Calculated properties

1. α-GaN, B-Sc pair (BGa–ScGa), in its lowest form at each charge: r2SCAN (remark: not checked against measurements) relaxation volume for q = +1, EF at the VBM -0.6 Å^3, relaxation volume in charge state +1 with the Fermi level at the conduction band minimum 5.1 Å^3, linear strain dependence of the formation energy under in-plane biaxial tension on (001), defect charge +1, Fermi level pinned at the valence band edge -73 meV/%, lowest slope of formation energy vs. tensile strain among defect orientations, uniaxial stress along [100], charge +1, Fermi level at the valence band maximum -59 meV/%, max. dE_f/dε over orientations (uniaxial stress ∥ [100], tensile ε > 0, q = +1, EF = E_VBM) 45 meV/%